Crystal, Space group, System, Functional, Unit cell dimension a [Å], c-axis length [Å], Average bond length at the dopant site (14 nearest neighbors) [Å], Relative change in mean atomic volume [%]
Y3Pd2Zn, P4/mmm, "Co substituting for Pd, 1 in 8", DFT-r2SCAN, 3.521, 10.40, 3.200, -1.192